Calculated properties

Calculations on Si on As's site next to a vacancy of Ga in zinc-blende GaAs [F-43m] (charge -1, spin 1/2, about Cs symmetry, nucleus: As with 4 Ga at 2.45 to 2.47 Å, 4.0 Å from the atom with the most spin) with DD-PBE0 on HSE06 geometries (remark: this charge is never the stable one) yield a ⁷⁵As NQCC of 15.6 MHz and a N↑ − N↓ in the atom's Voronoi cell of 0.040 electrons.